Simulation summary

At the LDA level, a neutral Vac_{Nb} center in TaNbMoSi6 (P2, no. 3) (36-atom supercell, elemental reference states) (remark: doubtful: it includes the strain energy of another functional's geometry) shows a formation energy E$_f$ of 3.9 eV. According to PET-OMAD-S (machine-learned potential), a neutral Ge-on-Si antisite (site 2 of 9) in GeSi$_9$ (Cm) (supercell of 30 atoms, under silicon-rich conditions) has a formation energy E$_f$ of 0.0 eV. According to PBEsol, a neutral S-site vacancy (site 3 of 3) in sodium copper sulfide Na$_2$Cu$_4$S$_3$ (C2/m) (36-atom supercell, referenced to the pure elements) (remark: doubtful: it relaxed to a cell whose proportions differ from the given one's by over 8%) has a formation energy E$_f$ of 2.6 eV. At the PBEsol level, a neutral Fe-on-As antisite in FeAsCl (Pmn21) (24-atom cell, from the pure elements) shows a formation energy E$_f$ of 2.4 eV.